SG4 gives La3ZnO [#221] a lowest optical phonon at the zone centre (negative if imaginary) of 62.01 cm⁻¹.
DFT-LDA gives ordered Sn0.5Ge0.5 [#156] (1.5 GPa) a lowest optical phonon at the zone centre (negative if imaginary) of 37.19 cm⁻¹.
HSEsol predicts that Ni2NbMg [#123] has a lowest optical phonon at the zone centre (negative if imaginary) of 152.0 cm⁻¹.
DFT (PBEsol) predicts that IrCo5 [#12] has a mean distance from the Co site to its first shell of neighbours of 2.623 Å.
PET-OMat-S (machine-learned potential) gives Co3Rh2 [#139] a volume of 12.3 Å³/atom.
optB88-vdW predicts that TiHf2SSe5 [#8] has a volume of 24.2 Å³/atom.
MS-PBEl gives InMg2Rh3 [#123] a computed band gap of 0.00 eV.
AM05 gives ordered Zr0.5Ti0.5As [#164] a formation energy of -0.88 eV/atom.